First-principles data

With transition-state theory on rev-vdW-DF2//r2SCAN+rVV10 (no better than guessing on published processes), we obtain for the initial uptake of trimethylaluminium after the inhibitor acetic acid (100 Pa; a layer with a one-molecule gap in each cell wherever it stays) on pair of bare W(110) and, as its reference, amorphous SiO₂ with 4.1 OH/nm² (precursor at 10 Pa) (remark: this method missed its lab check on sticking probabilities; first steps on ideal surfaces, not a film's selectivity; one patch of a glass that a learned potential made; the slab has a lower form; this approach missed its lab check on selectivity; uptake on SiO2 may be too low; uptake on W(110) is rough) a log10 of the uptake rate on W(110) over that on SiO2 (150 °C) of -12.6.